Calculated properties

- FeN2 in Pnnm, #58: GGA-PBEsol unit-cell edge length a 3.823 angstrom, cell parameter along the b axis 4.565 angstrom, lattice constant c 2.528 angstrom, density 6.312 g/cm^3, average nearest-neighbor distance 1.522 angstrom, mean nearest-neighbour distance of N 1.327 angstrom
- MgLu2TiO6(010) surface in P2_1/c, #14, 11.1 Å thick film: SevenNet-l3i5 (machine-learned potential) specific surface energy 1.23 J/m^2
- Ga5P2AsSb2 in Imm2, #44: MACE-MPA-0 (machine-learned potential) lowest q = 0 optical phonon frequency ν_opt (minus sign if imaginary) 51.06 1/cm
- Au2SnBi(11-20) surface in P-6m2, #187, 6.7 Å thick film: r²SCAN+SOC mean density of states in a window of roughly ±0.2 eV centred on EF 0.537 states/eV per atom
- CaCu2Ge in P6_3/mmc, #194, neutral point defect Cu(i), 32-site supercell: HSE06 mean density of states in a window of roughly ±0.4 eV centred on EF 0.226 states/eV per atom
- YAlSi2 in P-3m1, (10-11) surface, 13.5 Å film: r²SCAN (remark: doubtful) mean density of states in a window of roughly ±0.2 eV centred on EF 0.416 states/eV per atom
- Ca2ZnGa6(110) surface in C2/m, #12, 20.1 Å thick film: HISS calculated band gap 0.00 eV
- Ag8SiGe3S12 in P1, #1: r²SCAN density 4.701 g/cm^3, average nearest-neighbor distance 2.301 angstrom, unit-cell edge length a 6.673 angstrom, cell parameter along the b axis 6.698 angstrom, lattice constant c 11.81 angstrom, average distance d_avg from Si to the 4 nearest atoms 2.141 angstrom